Calculated properties

| compound | symmetry | system | theory | result |
|---|---|---|---|---|
| CsAsF6 | R-3, No. 148 | (11-20)-oriented surface, 11.1 Å thick film | r2SCAN meta-GGA | theoretical VBM–CBM gap 6.5 eV |
| tetradymite-type Bi2Se2Te | - | two-dimensional structure, 2-layer stack | PBE+D3(BJ) | E_vac − E_CBM 4.8 eV |
| AlGaCoRu | P4mm, No. 99 | - | SevenNet-0 (machine-learned potential) | Voigt–Reuss–Hill shear modulus 59.19 GPa; VRH-averaged elastic modulus E 161.5 GPa; elastic stiffness constant C11 258.1 GPa; elastic stiffness constant C12 165.7 GPa; elastic stiffness constant C13 170.6 GPa; elastic stiffness constant C33 251.2 GPa |
| Sn2Li7 | Cmmm, No. 65 | - | DFT (PBEsol) | density of states within about 0.4 eV of the Fermi energy 0.167 states/eV per atom |